When V_In near the HfO<sub>2</sub>/In-terminated InAs(001) interface (6.7 Å into the InAs from interface 2, the lower cation-terminated (001) face of InAs against HfO2, at a site bonded to 4 As) is calculated with HISS (remark: one site in one model; one charge is only metastable; the defect moves or rebonds away from this site; a broken-symmetry spin state; the same calculation in HSE06 missed its lab check), the transition level above valence band of InAs (0/-1) is 0.61 eV.

We ran RPBE//rev-vdW-DF2 on the reaction Pt(acac)2(g) + 3/2 SiH(CH3)3(g) → Pt(s) + 3/2 SiH3OC(CH3)(CHC(CH3)(O))(g) + 1/2 CH3C(CH2)OH(g) + 5/2 C2H4(g) + 1/2 HCHO(g) (acac: acetylacetonate) (remark: this method missed its lab check, putting depositions too far uphill) and found that its electronic reaction energy is 3.18 eV, its reaction free energy with each gas at 1 bar (200 °C) is 0.98 eV, its reaction free energy with each gas at 1 bar (300 °C) is 0.59 eV and its reaction free energy with each gas at 1 bar (400 °C) is 0.20 eV.

We ran DFT-r2SCAN on interstitial H in amorphous In-Ga-Sn-Zn oxide (In:Ga:Sn:Zn = 2:1:1:2) (charge 0, with H bonded to Zn at 1.73 Å, Sn at 1.94 Å, and 2.15 Å from the nearest O) (remark: a learned potential made the glass) and found that its Bader charge of H is -0.30 e.

We ran r2SCAN+rVV10 on a free-standing (101) film of 6 cation layers cut from tetragonal (P42/nmc) Hf0.5Zr0.5O2 (indexed on a 3.6 × 3.6 × 5.2 Å cell, Hf and Zr in alternate planes, bare, doped with 2 Ga for Hf and 1 O vacancy per 45 Å² cell, dopants in the outermost cation layer) (remark: not checked against measurements; the doped film is only metastable) and found that its solution energy (taking up β-Ga2O3 and giving off monoclinic HfO2) is 0.247 eV per Ga and its change on doping in the vacuum-level step (face near the dopants minus far face) is 0.02 eV.

We ran rev-vdW-DF2 on the reaction Nb(CH3)3Cl2* → Nb(CH3)2Cl2* + CH3* on Si-terminated NbSi2(10-12) precovered with 5.2 I per nm² (1.53 nm² cell) (remark: the layer rearranges into a higher form than its reference, and a lower one may exist) and found that its Nb-C distance in the transition state (breaking bond) is 2.62 Å, its magnitude of the transition state's imaginary frequency (rigid slab) is 47 cm-1, its net Bader charge on the adsorbate in the transition state is -1.35 e and its zero-point correction to the forward barrier is 0.06 eV.

When substitutional oxygen (O<sub>C</sub>) in cubic diamond (carbon) (μ<sub>tot</sub>(q = +2) = 0 μB, μ<sub>tot</sub>(q = +1) = 1 μB) is calculated with DD-r2SCAN, the mass-weighted displacement ΔQ between the charge states (+2/+1) is 1.44 amu^½ Å and the largest displacement of an atom between the charge states (+2/+1) is 0.27 Å.

We ran PBE0-D3(BJ)/SMD//B3LYP-D4 with no outer waters on the aqueous conversion of [Ge(H2PO4)(OH)(H2O)] (trigonal pyramidal, singlet, ligand bound by 1 phosphoryl O, protonated at phosphoryl O ×2) to [Ge(H2PO4)(OH)(H2O)2] (seesaw, singlet, ligand bound by 1 phosphoryl O, protonated at phosphoryl O ×2) (balanced by liquid water; ligand, in any protonation state: phosphate) (remark: not checked against measurements) and found that its standard Gibbs energy change at 25 °C is 15.9 kJ/mol.

When Cr diffusion along the coincidence interface of Cu(111) with β-Si3N4(0001) (matched at 9:1 surface cells, rotated by 0°, Si3N4 strained by -0.3% and -0.3%) is calculated with DFT-PBEsol (remark: the same calculation in r2SCAN missed its lab check; an idealized interface), the energy of the substitutional Cr above the most stable state of Cr there is 0.00 eV, the energy of the pair of substitutional Cr and a vacancy on Cu sites above the most stable state of Cr there is 0.75 eV and the energy of the Cr interstitial or interstitialcy above the most stable state of Cr there is 0.44 eV.

When the reaction Sc(MeCp)3* → Sc(MeCp)2* + (MeCp)* on Al/Sc-terminated Al3Sc(111) precovered with 2.0 (MeCp) per nm² (supercell area of 2.03 nm²) is calculated with rev-vdW-DF2 (remark: this method missed its lab check on clean surfaces' barriers; the surface itself rearranges; the barrier may be too high, as the path starts above the reactants' lowest state; the layer rearranges into a higher form than its reference, and a lower one may exist; no saddle, and the path may rise further), the energy of the proposed path's top above the adsorbed reactant is 0.47 eV.

When O interstitial near the interfaces of HfO<sub>2</sub> on SiO<sub>2</sub> on Si(001) (0.8 Å into the Si from interface 1, the upper (001) face of Si against SiO2, bonded to 2 Si at charge 0, bonded to 2 Si at charge -2, Fermi level at the VBM of Si, against O2 molecules) is calculated with DFT-r2SCAN (remark: one site in one model; the defect moves or rebonds away from this site; not converged with the cell's size; its depth differs with its charge; not checked against measurements), the formation energy (charge -2) is -2.55 eV.

We ran r2SCAN on r2SCAN+rVV10 geometries on 2H-MoTe2 (P63/mmc) with Se on 1% of the Te sites (2.6×10²⁰ cm⁻³) (bulk layered crystal, periodic array of neutral dopants, at the undoped r2SCAN+rVV10 lattice, no spin-orbit coupling) (remark: not checked against measurements) and found that its dopant scattering potential for electrons (rms matrix element times cell volume, between states 0.71 Å⁻¹ apart and 0.00 eV from the band edge) is 13 eV Å³.

When a C atom (in C2H5; bonded to 3 H and C) of the adsorbed product of the step GaEt3 → GaEt2* + Et* on bare, unpassivated (-111) surface of the monoclinic polymorph of HfO<sub>2</sub> (adsorbed at an areal density of 0.76/nm²) is calculated with r2SCAN ΔSCF on r2SCAN+rVV10 geometries (remark: not checked against measurements; the product may have lower forms), the core-level C 1s binding-energy shift (relative to C bonded to 3 H and C in gaseous GaEt3) is -1.00 eV, the initial-state part of the C 1s shift (relative to C bonded to 3 H and C in gaseous GaEt3) is 0.42 eV and the final-state (screening) part of the C 1s shift (relative to C bonded to 3 H and C in gaseous GaEt3) is -1.42 eV.

We ran HSE06 + one-dimensional multiphonon theory on the vacancy-magnesium pair (V<sub>Ga</sub>–Mg<sub>Ga</sub>) in monoclinic gallium oxide (first Ga site 4-coordinate by O, mean 1.84 Å, second Ga site 4-coordinate by O, mean 1.84 Å, spin-only moments 2 μB (charge +2) and 1 μB (charge +1)) (remark: the same atoms are lower as another defect; the host also self-traps holes; from an extrapolated curve; the repulsion is overstated; such values missed their lab check badly, and real capture can be far faster) and found that its direct multiphonon capture cross-section at 300 K (hole capture at charge +1) is 1.9e-21 cm², its direct multiphonon capture cross-section at 150 K (hole capture at charge +1) is 2.8e-23 cm², its direct multiphonon capture cross-section at 450 K (hole capture at charge +1) is 1.5e-20 cm², its direct multiphonon capture coefficient at 300 K (hole capture at charge +1) is 1.1e-14 cm³/s and its activation energy of the capture cross-section near 300 K (hole capture at charge +1) is 0.14 eV.

When an O atom (bonded to 3 In and 1 Ga at 1.87 to 2.32 Å) in amorphous 3:2:1 indium-gallium-zinc oxide (quenched structure 7, no defects) is calculated with DFT-r2SCAN (remark: such values missed their lab check; a learned potential made the glass), the quadrupole coupling C_Q of ¹⁷O is 4.35 MHz and the field-gradient asymmetry η is 0.57.

When the adsorbed product of the step MgCp2 → Mg(C5H5)* + C5H5* on Si(100)-p(2×2) (clean, buckled dimers) (adsorbed at an areal density of 0.85/nm²) is calculated with r2SCAN on r2SCAN+rVV10 geometries (remark: the product may have lower forms), the shift of the vacuum level by the adsorbate (relative to the adsorbate-free surface) is -0.51 eV.

When an O vacancy plus H close to the interface between orthorhombic-phase Hf<sub>0.5</sub>Zr<sub>0.5</sub>O<sub>2</sub>(100) and amorphous SiO<sub>2</sub> (within non-crystalline SiO<sub>2</sub>, 5.7 Å from interface no. 1) is calculated with DFT-HSE06 (remark: one site in one model), the net spin moment (charge state 0) is 1 μB, the length of the H atom's shortest bond, to Si (charge state 0) is 1.468 Å, the intrinsic atomic orbital (IAO) charge of the H atom (charge state 0) is -0.18 e and the largest Hirshfeld spin of one atom, on Si (charge state 0) is 0.68 μB.

We ran transition-state theory on r2SCAN+rVV10 on the reaction N-H* + As(NMe2)3 → N-As(NMe2)2* + HNMe2 (first ligand exchange) on β-Si<sub>3</sub>N<sub>4</sub>(0001) with respective NH<sub>2</sub> and NH surface densities of 6.0 and 6.0 nm⁻² (cell area 1.50 nm²) (remark: this method missed its lab check on barriers) and found that its log10 of the rate constant of crossing the barrier in s⁻¹ (from the adsorbed state, 100 °C) is -4.5, its log10 of the rate constant of crossing the barrier in s⁻¹ (from the adsorbed state, 200 °C) is -0.9, its log10 of the rate constant of crossing the barrier in s⁻¹ (from the adsorbed state, 300 °C) is 1.4 and its log10 of the rate constant of crossing the barrier in s⁻¹ (from the adsorbed state, 400 °C) is 3.0.

When an O atom (bonded to 3 In and 1 Zn; 2.86 Å from the defect) at an O vacancy (charge +2; the missing O was bonded to 3 In and 1 Ga; nearest metals In at 2.2 Å, In at 2.3 Å, In at 2.5 Å, Ga at 2.6 Å and Ga at 3.1 Å) in amorphous 2:1:3 indium-gallium-zinc oxide is calculated with DFT-r2SCAN (remark: such values missed their lab check; a learned potential made the glass), the quadrupole coupling C_Q of ¹⁷O is 4.42 MHz and the field-gradient asymmetry η is 0.07.

We ran r2SCAN ΔSCF on r2SCAN+rVV10 geometries on a C atom (in C10H24N3W; bonded to 3 H and C; one of 6 alike) of the adsorbed product of the step W(NtBu)2(NMe2)2 → W(NtBu)2(NMe2)* + NMe2* on bare (100) face of TiN (adsorbed at an areal density of 0.86/nm²) (remark: not checked against measurements; the product may have lower forms) and found that its initial-state part of the C 1s shift (relative to C bonded to 3 H and C in gaseous W(NtBu)2(NMe2)2, after adding the adsorbate-free surface's work function) is -0.06 eV.

We ran LAK on r2SCAN geometries on a Ga atom (bonded to 4 O; 1.92 Å from the defect) at an O vacancy (charge +2; the missing O was bonded to 1 Ga and 2 Zn; nearest metals Zn at 1.8 Å, Ga at 1.9 Å, Zn at 2.2 Å, Ga at 3.1 Å and Zn at 3.4 Å) in amorphous Ga-Zn oxide (Ga:Zn = 1:2) (remark: such values missed their lab check; a learned potential made the glass; includes a lasting rearrangement of the glass) and found that its quadrupole coupling C_Q of ⁷¹Ga is -29.7 MHz.

We ran r2SCAN with a full core hole on an O atom (neighbours Ga at 1.83 Å (which has 5 O), In at 2.03 Å (5 O), In at 2.14 Å (5 O)) in a-InGaO (In:Ga = 2:1) (pristine, quenched model 4, 1 eV broadening, energies calibrated against the measured ZnO peak) (remark: such values missed their lab check; a learned potential made the glass) and found that its onset of the O K-edge absorption (where the cross-section reaches 0.25 Mb) is 532.03 eV, its centroid of the O K-edge absorption (over 528 to 548 eV) is 538.60 eV, its peak energy of the O K-edge absorption (1st of 4 peaks) is 534.4 eV, its peak energy of the O K-edge absorption (2nd of 4 peaks) is 537.1 eV, its peak energy of the O K-edge absorption (3rd of 4 peaks) is 540.5 eV and its peak energy of the O K-edge absorption (4th of 4 peaks) is 547.1 eV.

When the vacancy-tin pair (V<sub>Ga</sub>–Sn<sub>Ga</sub>) in ZB gallium arsenide (charge -1, spin 1/2, about C1 symmetry, nucleus: As with 4 Ga at 2.45 to 2.48 Å, 4.07 Å from the atom with the most spin, the lower in isotropic coupling's size of 2 such) is calculated with DFT-HSE06 (remark: probably depends on the cell's size; sensitive to the k-mesh; the isotropic part lacks core polarization; in a test radical the isotropic part was over 25% off the all-electron value), the principal ⁷⁵As hyperfine value (smallest in size) is 3.40 MHz, the principal ⁷⁵As hyperfine value (middle in size) is 3.96 MHz and the principal ⁷⁵As hyperfine value (largest in size) is 49.3 MHz.

We ran PBEsol ΔSCF on r2SCAN geometries on an N atom (bonded to 1 Al at 1.93 Å and 4 Ta at 2.16 to 2.37 Å; bonded to the added Al; 0.3 Å into the electrode from the electrode's outer plane) at Al on Ta's site (in the electrode's outer plane) in a stack of sandwich of non-crystalline HfO<sub>2</sub> between TaN(001) slabs (oxygen content raised by 4.8 atoms per nm²) (remark: atoms' shifts narrowly missed their lab check; one small model of the interface; the stack has a lower, rebuilt form) and found that its core-level N 1s binding-energy shift (relative to the same atom without the defect) is -0.44 eV, its initial-state part of the N 1s shift (relative to the same atom without the defect) is -0.58 eV and its final-state (screening) part of the N 1s shift (relative to the same atom without the defect) is 0.14 eV.

We ran TASK on an N vacancy near the interface of SiO2 on the polar faces of Al0.25Ga0.75N (5.8 Å into the Al0.25Ga0.75N from interface 2, the N face, (000-1), of Al0.25Ga0.75N against SiO2, at a site bonded to 2 Al + 2 Ga) (remark: one site in one model; includes a wider rearrangement of the stack; the same calculation in HSE06 missed its lab check) and found that its transition level above valence band of Al0.25Ga0.75N (+1/0) is 2.95 eV and its transition level above valence band of Al0.25Ga0.75N (0/-1) is 3.17 eV.

We ran RPBE//rev-vdW-DF2 on the reaction Ru(acac)2(CO)* → Ru(acac)(CO)* + acac* on Ru(10-15) (acac: acetylacetonate) (remark: the barrier may be too low, as DFT didn't follow the whole path) and found that its activation barrier from the adsorbed reactant is 0.20 eV.

When wurtzite AlN co-doped with B (8.33% of cation sites) and Y (8.33% of cation sites) (0 GPa, one Al<sub>40</sub>B<sub>4</sub>Y<sub>4</sub>N<sub>48</sub> quasirandom supercell, lowest of the unconstrained ferroelectric switching paths found, 48 formula units) is calculated with DFT-PBEsol (remark: not checked against measurements), the switching barrier is 68.3 meV per formula unit.

When the reaction Ni(CH2CHCH2)2(g) + H2(g) → Ni(s) + 2 CH3CHCH2(g) is calculated with r2SCAN+rVV10//rev-vdW-DF2 (remark: this method missed its lab check, putting depositions too far uphill), the electronic reaction energy is -1.73 eV, the reaction free energy with each gas at 1 bar (200 °C) is -1.80 eV, the reaction free energy with each gas at 1 bar (300 °C) is -1.85 eV and the reaction free energy with each gas at 1 bar (400 °C) is -1.90 eV.

We ran DFT-r2SCAN on germanium telluride (GeTe) [R3m] (polar rhombohedral structure, in compression along [0001], other stresses relaxed) (remark: past the first instability in r2SCAN) and found that its transverse strain (perpendicular to the load and to [2-1-10], at 20% compressive strain) is 6.0 %, its transverse strain (perpendicular to the load and to [2-1-10], at 22% compressive strain) is 6.9 %, its transverse strain (perpendicular to the load and to [2-1-10], at 24% compressive strain) is 7.8 %, its transverse strain (perpendicular to the load and to [2-1-10], at 26% compressive strain) is 8.8 %, its transverse strain (perpendicular to the load and to [2-1-10], at 28% compressive strain) is 9.8 % and its transverse strain (perpendicular to the load and to [2-1-10], at 30% compressive strain) is 10.9 %.

When O added to a regular As-As bond near the interface of Al<sub>2</sub>O<sub>3</sub> on the As-terminated (001) face of GaAs (1.0 Å below the upper Al<sub>2</sub>O<sub>3</sub>/As-terminated GaAs(001) interface (interface 1), in the GaAs) is calculated with DFT-HSE06 (remark: one site in one model; the passivant doesn't stay bonded at the defect; the defect moves or rebonds away from this site; includes a wider rearrangement of the stack; this method missed its lab check), the transition level above valence band of GaAs (0/-2) is 0.66 eV.

We ran optB86b-vdW on a bilayer of HfSSe (Se-Hf-S from the bottom) on GaSe midway between AbbA BcA and AbbA CaB stacking (registry given bottom first, anions in caps, strained to a shared lattice constant a) (remark: not checked against measurements) and found that its electrostatic potential step (vacuum above minus below) is -3.7 mV.

We ran DFT-PBEsol on hafnium in an interstitial position (Hf<sub>i</sub>) in rutile tin dioxide [P4<sub>2</sub>/mnm] (at the global minimum of its migration energy profile) (remark: not checked against measurements) and found that its lowest principal value of the elastic dipole (positive if it expands the crystal) (charge +4, Fermi level at the valence band top) is 13.2 eV, its middle principal value of the elastic dipole (positive if it expands the crystal) (charge +4, Fermi level at the valence band top) is 16.7 eV and its highest principal value of the elastic dipole (positive if it expands the crystal) (charge +4, Fermi level at the valence band top) is 26.2 eV.

We ran ωB97M-V//ωB97X-D3(BJ) on the product complex of the gas-phase abstraction Ni(tmeda)Cl2 + NH2 → Ni(CH3N(CH3)CH2CHN(CH3)CH3)Cl2 + NH3 (doublet; tmeda: tetramethylethylenediamine) (remark: not checked against measurements; spin-contaminated) and found that its enthalpy at 298 K relative to the separated reactants is -124.5 kJ/mol.